Within DFT-r2SCAN, a random alloy of Ca0.492Mg0.508O (Fm-3m) is found to have a mean nearest neighbour distances (Ca–O) of 2.32 Å and a mean nearest neighbour distances (Mg–O) of 2.21 Å.

Within r²SCAN with HSE06 band edges, a Sn atom occupying a Bi lattice site in BiMgVO₅ (P2₁/c, #14) (growth conditions giving the lowest defect formation energy) (remark: further charges may be stable) is found to have a formation energy with Fermi level at valence band top (charge +1) of -0.96 eV, a formation energy with Fermi level at valence band top (charge 0) of 1.49 eV and a formation energy with Fermi level at valence band top (charge -1) of 3.90 eV.

Ca on Ba's site in Ba2Ca(BO3)2 (C2/m) was studied in r²SCAN with HSE06 band edges, where its unpaired electrons (charge +1) equals 1, its unpaired electrons (charge 0) equals 0.00 and its unpaired electrons (charge -2) equals 0.00.

Within DFT-r2SCAN, the (312) surface of Ti4GeSi7 (I212121) (ending in Ti2GeSi3 over Ti2Si4) is found to have a work function of 4.15 eV.

Within DFT-r2SCAN, the (210) surface of V4MoSb4 (I4/m) (ending in VSb (out of V4MoSb2) over Sb, V3MoSb (out of V4MoSb2) and Sb) is found to have an outer atoms move out from slab middle (V) of -0.19 Å and an outer atoms move out from slab middle (Sb) of -0.02 Å.

Within DFT-r2SCAN, Bi and Y on each other's sites in Y3BiO7 (P-1) (charge: 0) is found to have an energy to exchange two nearby atoms of 0.84 eV.

A Ca interstitial in calcium magnesium silicide (Pnma, #62) was studied in r²SCAN with HSE06 band edges (remark: further charges may be stable), where its transition level above valence band (+2/+1) equals 0.24 eV, its transition level below conduction band (+2/+1) equals 0.05 eV, its transition level above valence band (+1/0) equals 0.28 eV and its transition level below conduction band (+1/0) equals 0.01 eV.

A (100)-oriented surface of ZrTi₂N (Cmmm, #65) (outermost layer ZrTi₂N, subsurface ZrTi₂N) was studied in DFT-r2SCAN, where its tensile surface stress averaged over directions equals 2.5 N/m.

Within DFT-HSE06, In on the N site in zincblende indium mononitride (remark: further charges may be stable) is found to have a transition level above valence band (+4/+3) of 0.38 eV, a transition level below conduction band (+4/+3) of 0.09 eV, a transition level above valence band (+3/+2) of 0.42 eV, a transition level below conduction band (+3/+2) of 0.05 eV, a transition level above valence band (+2/+1) of 0.45 eV and a transition level below conduction band (+2/+1) of 0.02 eV.

Within DFT-r2SCAN, a dilute P solute in CoRu₇ (P6̄m2, #187) (remark: it replaces Ru) is found to have a heat of solution at saturation of 1.43 eV and a change of volume of -1.5 Å³ per solute atom.

A (100)-oriented surface of LaCrOS₂ (Pnma, #62) (outermost layer S, subsurface Cr) was studied in DFT-r2SCAN, where its moment within spheres of topmost atoms (Cr) equals 2.76 μB.

A (111)-oriented surface of Sr₆NbO₈ (Fm3̄m, #225) (outermost layer half a layer of Sr, subsurface O, from the bulk band edges) was studied in DFT-HSE06, where its electron affinity equals 1.83 eV.

A (110)-oriented surface of CaVO₃ (C2/m, #12) (outermost layer O, subsurface V) was studied in DFT-r2SCAN, where its work function equals 5.97 eV.

Within DFT-r2SCAN, a dilute Si solute in Ta₂Ni₂₁B₆ (Fm3̄m, #225) (remark: it replaces Ta) is found to have a heat of solution at saturation of 0.08 eV and a change of volume of -4.1 Å³ per solute atom.

An O vacancy defect in Ga₂Si₂O₇ (P2₁/c, #14) (4e (0.3, 0.51, 0.15), under optimal growth conditions for forming this defect) was studied in r²SCAN with HSE06 band edges (remark: further charges may be stable), where its formation energy with Fermi level at valence band top (charge +2) equals -4.93 eV, its formation energy with Fermi level at valence band top (charge +1) equals -1.39 eV and its formation energy with Fermi level at valence band top (charge 0) equals 1.60 eV.

The (010) surface of CsBeAsO4 (Pna21) (ending in O over Cs, O and Be) was studied in DFT-r2SCAN, where its calculated gap at face equals 4.72 eV.